crystal, symmetry, system, method, remark, result
HCl attack on a Ti(OH)3-OTi(OH)3 cluster representing TiO2 with Ti–O bond rupture in aqueous medium, -, "3 further explicit waters, etchant at 1 mol/L, its parts already together, a path on which the metal first binds the new group", PBE0-D3(BJ)/SMD//B3LYP-D4, "this method missed its lab check; the metal has fewer neighbors than in many solids, so may react far more easily than its film; the metal may hold too few waters; ωB97M-V's barriers on metals are below measured ones; forms with a further bridge, which can be much lower, were left out", "Gibbs energy barrier at 25 °C (largest rise from the reactants or any minimum reached first) 59.3 kJ/mol; log10 of the Eyring rate per bond in s⁻¹ (25 °C, 1 mol/L of preassociated etchant) 2.4"
Al2MgO4 spinel, Fd-3m, Zn_i center, r2SCAN with HSE06 band edges, a lower state may be missing; such peaks were too low in GaN, emission peak if radiative (hole capture at charge 0) 4.03 eV
HF attack on a TaO(OH)2-OTaO(OH)2 cluster representing Ta2O5 with Ta–O bond rupture in aqueous medium, -, "3 further explicit waters, etchant at 1 mol/L, a path on which the metal first binds the new group", PBE0-D3(BJ)/SMD//B3LYP-D4, "this method missed its lab check; includes the metal's uptake of water; the metal may hold too few waters; forms with a further bridge, which can be much lower, were left out", "Gibbs energy of the reactant complex relative to the separated reactants (25 °C) -56.0 kJ/mol; Gibbs energy of the first transition state relative to the separated reactants (Ta-F forms, 25 °C) -32.2 kJ/mol; Gibbs energy of the second transition state relative to the separated reactants (H transfer, 25 °C) -34.5 kJ/mol; Gibbs energy of the third transition state relative to the separated reactants (Ta-O breaks and H transfer, 25 °C) -44.2 kJ/mol"
SiO2 on (110)-oriented Si0.75Ge0.25 strained to match the silicon lattice, -, Si atom (bonded to 4 O at 1.58 to 1.76 Å; 2.4 Å from the defect's centre; 6.0 Å into the amorphous SiO2 from the other interface) at interstitial H (charge +1; 4.9 Å into the amorphous SiO2 from the interface) in a stack, hybrid DFT (HSE06), one small model of the interface, intrinsic-atomic-orbital (IAO) charge of Si (ground state) 1.86 e
baddeleyite-type HfO2, -, "In_Hf-Ti_Hf, charge 0, spin 1/2, about C1 symmetry", hybrid DFT (HSE06), "a lower, rearranged state exists", net spin on all the Hf atoms -0.01 electrons; net spin on all the In atoms 0.00 electrons; net spin on all the O atoms 1.05 electrons; net spin on all the Ti atoms -0.03 electrons
"O vacancy whose neighbors include 2 N in place of 2 O, near the interface of a-ZrO2 on a-Al2O3", -, 0.1 Å into the amorphous Al2O3 from interface 1, hybrid DFT (HSE06), one site in one model; involves a charge at which two N have bonded as N2 or its anion, "net spin moment (charge state +3) 1 μB; largest Hirshfeld spin of one atom, on N (charge state +3) 0.54 μB"
monoclinic ZrO2, -, "Hf_Zr-Ti_Zr, charge -2, spin 1, about C1 symmetry, nucleus: Ti with 7 O at 2.15 to 2.34 Å, part of the defect and with the most spin", PBEsol on HSE06 geometries, "transition-metal guests' couplings missed their lab check; the orbital term is left out, and may be large", axial ⁴⁷Ti hyperfine coupling b (A∥ = a + 2b) -2.76 MHz
surface reaction Si3H8* → SiH3SiH2SiH2* + H* on nickel-terminated δ-Ni2Si(100) (axes b < a < c) precovered with 5.7 chlorine atoms/nm², -, 1.05 nm² cell, rev-vdW-DF2, this method missed its lab check on clean surfaces' barriers, "energy of the transition state relative to the gas-phase reactant -1.41 eV; energy of the transition state less that on the clean surface, both relative to the gas 2.06 eV"
bare Ru(0001), -, "gain peak (mostly the C-H stretch of CH3 bonded to Al and Ru) in the infrared difference spectrum (after less before, reacting groups only, field normal to the surface, 20 cm-1 line width) of the step AlMe3 → AlMe2* + Me*, 1.0 nm² cell", r2SCAN+rVV10, not checked against measurements; the product may have lower forms, "infrared intensity gained (per cell, as that of one line of the same height) 8.9 km/mol"
a-In-Ga-O (cation ratio In:Ga = 3:1), -, "Ga atom (bonded to 4 O; 2.26 Å from the defect) at an O vacancy (charge +2; the missing O was bonded to 2 In and 1 Ga; nearest metals Ga at 2.3 Å, In at 2.5 Å, In at 2.5 Å, Ga at 2.6 Å and In at 2.9 Å)", LAK on r2SCAN geometries, such values missed their lab check; a learned potential made the glass, quadrupole coupling C_Q of ⁷¹Ga 17.2 MHz
"freestanding Hf0.5Zr0.5O2 membrane with (100) faces and 6 cation layers, derived from the antipolar orthorhombic Pbca polymorph", -, "indexed on a 10.0 × 5.2 × 5.1 Å cell, Hf and Zr in alternate planes, with 1 × (O added as a peroxide) on each face per 27 Å² cell", r2SCAN on r2SCAN+rVV10 geometries, not checked against measurements; the bare film is only metastable, "energy change from the bare film (per O added as a peroxide, taking up O2, negative if favorable) 0.086 eV"
a-InGaZnO (In:Ga:Zn = 1:1:2), -, "O atom (neighbours Zn at 1.95 Å (which has 4 O), Zn at 1.99 Å (5 O), Zn at 2.06 Å (5 O), In at 2.16 Å (6 O)), defect-free, quenched sample 6, 1 eV broadening, energy scale calibrated to ZnO's measured peak", r2SCAN with half a core hole, not checked against measurements; a learned potential made the glass, peak cross-section of the O K-edge absorption (1st of 4 peaks) 1.13 Mb; peak cross-section of the O K-edge absorption (2nd of 4 peaks) 0.71 Mb; peak cross-section of the O K-edge absorption (3rd of 4 peaks) 0.80 Mb; peak cross-section of the O K-edge absorption (4th of 4 peaks) 0.98 Mb
"P-doped AlN (P63mc, 2.78% of N sites substituted, 1.3×10²¹ cm⁻³)", -, "periodic array of neutral dopants, at the undoped r2SCAN lattice, no spin-orbit coupling", DFT (r2SCAN), not checked against measurements, "dopant scattering potential for electrons (rms matrix element times cell volume, between states 0.63 Å⁻¹ apart and 0.80 eV from the band edge) 61 eV Å³"
a-InGaZnO (In:Ga:Zn = 1:4:1), -, "O atom (bonded to 1 In and 2 Ga; to 1 In, 2 Ga and 1 Zn without the defect; 3.42 Å from the defect) at interstitial H (charge -1; as a hydroxyl; nearest metals Ga at 2.5 Å, Ga at 2.5 Å, Ga at 2.7 Å, Ga at 2.9 Å and Zn at 2.9 Å)", DFT (r2SCAN), "such values missed their lab check; a learned potential made the glass; metals trap two of the electrons, and in HSE06 such forms are almost never as stable as charge +1; includes a lasting rearrangement of the glass", quadrupole coupling C_Q of ¹⁷O 4.34 MHz; field-gradient asymmetry η 0.64
the reaction Si3H8* → SiH3SiHSiH3* + H* on Si-terminated Mo3Si(110) precovered with 3.0 CO per nm², -, 1.35 nm² cell, RPBE//rev-vdW-DF2, it may split as it lands, activation barrier from the adsorbed reactant 0.53 eV
bixbyite In2O3, -, "Ru_In center, charge +1, spin 1, on the In site with 6 O at a mean 2.18 Å, about Ci symmetry, nucleus: O with 1 Ru at 1.97 Å and 3 In at 2.22 to 2.30 Å, 1.97 Å from the atom with the most spin, mean of 2 alike", PBEsol on HSE06 geometries, -, isotropic ¹⁷O hyperfine coupling a -1.40 MHz; axial ¹⁷O hyperfine coupling b (A∥ = a + 2b) 4.83 MHz; quadrupole coupling eQVzz/h of ¹⁷O -2.44 MHz; net spin on the atom (in its Voronoi cell) 0.126 electrons
intermediate of the gas-phase reaction Hf(CH3O)(MeCp)2(CH3) + HOSiH2OSiH2OH → Hf(OSiH2OSiH2OH)(CH3O)(MeCp)(CH3) + MeCpH, -, "singlet, whose only reacting bonds are the old H-O and the new H-C; path: direct proton transfer from the second OH; second reactant: a molecular model of a pair of neighbouring silanols; surface modeled: silica; MeCpH: 1-methylcyclopentadiene", ωB97X-D3(BJ), -, Hf-C distance (bond that the reaction breaks) 5.29 Å; Hf-C Mayer bond order (bond that the reaction breaks) 0.00; H-O distance (shorter bond that the reaction breaks) 0.97 Å; H-O Mayer bond order (shorter bond that the reaction breaks) 0.87; H-O distance (longer bond that the reaction breaks) 6.00 Å; H-O Mayer bond order (longer bond that the reaction breaks) 0.00
dissociation of adsorbed O2 into 2 O adatoms on Ir(111) at a Cp coverage of 1.2 nm⁻², -, 1.61 nm² cell, harmonic transition-state theory on optB88-vdW//rev-vdW-DF2, the same calculation in rev-vdW-DF2 missed its lab check on clean surfaces' barriers, "log10 of the forward rate constant in s⁻¹ (200 °C) 12.3; log10 of the forward rate constant in s⁻¹ (300 °C) 12.4; log10 of the forward rate constant in s⁻¹ (400 °C) 12.5; log10 of the backward rate constant in s⁻¹ (300 °C, per site at unit coverages) -7.0"
gaseous CF3COMe, -, "name: 1,1,1-trifluoroacetone", binary-encounter-Bethe (BEB) theory on G0W0 levels//ωB97X-D3(BJ), not checked against measurements, total electron-impact ionization cross section at 12 eV 0.0527 Å²; total electron-impact ionization cross section at 15 eV 0.296 Å²; total electron-impact ionization cross section at 20 eV 1.74 Å²; total electron-impact ionization cross section at 30 eV 5.04 Å²; total electron-impact ionization cross section at 50 eV 8.66 Å²; total electron-impact ionization cross section at 70 eV 10.1 Å²
Ti2N, P42/mnm, "Cl trapped at a vacancy of Ti, Cl next to 5 Ti and 4 N, including the vacancy's formation, Cl taken from HCl with release of H2, removed Ti referred to the pure element", RPBE on rescaled r2SCAN geometries, not checked against measurements, solution energy (without zero-point energy) 4.05 eV; solution energy (with zero-point energy from r2SCAN) 4.06 eV
reaction Co(tmeda)Cl2* → CoCl2* + tmeda* on Co/Si-terminated CoSi(100) precovered with 20.5 Co per nm², -, "1.56 nm² cell, tmeda: tetramethylethylenediamine", harmonic transition-state theory on RPBE//rev-vdW-DF2, "may include the slab's own magnetism; only an estimate, as no saddle converged; may be too fast, as any rise to the separated fragments isn't counted", log10 of the reaction probability per collision from the gas (300 °C) 0.0
"La2O3(0001) (hexagonal, hydroxylated, 10.0 OH/nm²)", -, "C atom (in C6H16N2Zr; bonded to 2 H, N and C; one of 2 alike) of the adsorbed product of the step O-H* + O-Zr(NEtMe)3* → (O)2Zr(NEtMe)2* + HNEtMe (earlier: Zr(NEtMe)4 binds at O-H and loses NEtMe as HNEtMe), coverage 0.83 per nm²", PBEsol ΔSCF on r2SCAN+rVV10 geometries, "its lab check passed, but had no case like this; one of several forms of this termination; the surface is metastable, as it has a lower form; the product may have lower forms; a little less sure, as it converged slowly", "core-level C 1s binding energy (from the vacuum level of the adsorbate-free surface, calibrated to one measured line) 289.10 eV"
cluster of 6 Zn atoms on Ta(110), -, lowest heaped or upright form, r2SCAN+rVV10, -, shortest Zn-Zn distance within the cluster 2.45 Å; shortest distance to a surface Ta atom 2.64 Å; net Bader charge on the cluster -1.32 e; net Hirshfeld spin moment on the cluster 0.0 μB; adhesion energy against the free cluster frozen in this shape (positive if bound) 10.06 eV
a-Ga-Zn-O (cation ratio Ga:Zn = 2:1), -, "Zn atom (bonded to 5 O; to 4 O without the defect; 2.58 Å from the defect) at interstitial H (charge +1; as a hydroxyl; nearest metals Ga at 2.3 Å, Zn at 2.6 Å, Zn at 2.6 Å, Ga at 3.1 Å and Zn at 3.1 Å)", DFT (r2SCAN), "not checked against measurements; a learned potential made the glass; without the cell's charged background, about 0.2 eV higher per unit of positive charge; with the core hole its sign may differ", initial-state Zn 1s binding-energy shift (relative to its element's mean in the defect-free film) 0.24 eV; initial-state Zn 1s binding-energy shift (relative to the same atom without the defect) -0.07 eV
interstitial Cl in amorphous In-Ga oxide (In:Ga = 1:5), -, "at a site where it rests at charge -1 as a chloride ion, with Cl bonded to Ga at 2.51 Å, Fermi level at the conduction band minimum, against ½Cl2", HISS, a learned potential made the glass; not checked against measurements; one site in one model, formation energy (charge -1) -2.05 eV
Ga adatom on a freestanding 2H-MoS2 monolayer, -, -, r2SCAN+rVV10, depends on the cell's size; a carrier spreads over the cell; not checked against measurements, binding energy of the free neutral atom to the sheet (positive if bound) 1.51 eV
EtSH adsorbed on α-quartz SiO2(10-10) with 7.6 vicinal silanols per nm², -, "coverage 0.76 per nm², intact", ωB97M-V//r2SCAN+rVV10, the same calculation in r2SCAN+rVV10 missed its lab check, adsorption energy (negative if bound) -0.49 eV
uncovered β-Mo2N (001) surface, -, "ordered monolayer of the amine C18H39N (R-NH2 → RNH2*, R = octadecyl)", r2SCAN+rVV10 on rev-vdW-DF2 geometries, "not checked against measurements; r2SCAN+rVV10's magnetism here may be an artefact; the uncoated surface has a lower, rebuilt form; a small difference, which magnifies errors", "reaction energy per added molecule (on going from 3.69 to 5.54 per nm², negative if favourable) -2.1 eV"
reaction SiClN(C(CH3)(NCH(CH3)2))(CH(CH3)2)* → iPr-amd* + SiCl* on Ni/Si-terminated NiSi(010) (axes b < a < c), -, "iPr-amd: N,N'-diisopropylacetamidinate", harmonic transition-state theory on optB88-vdW//rev-vdW-DF2, the same calculation in rev-vdW-DF2 missed its lab check on barriers; the surface itself rearranges, "log10 of the forward rate constant in s⁻¹ (200 °C) 9.0; log10 of the forward rate constant in s⁻¹ (300 °C) 9.7; log10 of the forward rate constant in s⁻¹ (400 °C) 10.2; log10 of the backward rate constant in s⁻¹ (300 °C, per site at unit coverages) 2.7"
tetragonal WSi2, I4/mmm, "dissolved Bi, rich limits set by the pure elements or spontaneous vacancies, ignoring other compounds", optB86b-vdW on r2SCAN geometries, the same calculation in r2SCAN missed its lab check; may not be converged with the cell's size; this route is in doubt, "equilibrium activation energy of diffusion by Si vacancies, from its most stable site (W-rich) 1.33 eV; equilibrium activation energy of diffusion by Si vacancies, from its most stable site (Si-rich) 1.79 eV"
diamond-cubic Ge, Fd-3m, "P on Ge's site next to interstitial O, at the measured lattice, charge +1, Cs symmetry, local vibrational mode: the highest of 4, shared by the defect's O and P", DFT (PBEsol), -, "harmonic wavenumber (64-site cell, one k-point) 935 cm-1"
isolated S adatom on the bare TaC(100) surface, -, -, transition-state theory on RPBE with r2SCAN+rVV10's prefactor, the same calculation in r2SCAN+rVV10 missed its lab check on barriers, rate per path of hopping in the easiest direction (25 °C) 5300 s⁻¹; rate per path of hopping in the easiest direction (100 °C) 300000 s⁻¹; rate per path of hopping in the easiest direction (250 °C) 3.1e+07 s⁻¹; rate per path of hopping in the easiest direction (400 °C) 4.1e+08 s⁻¹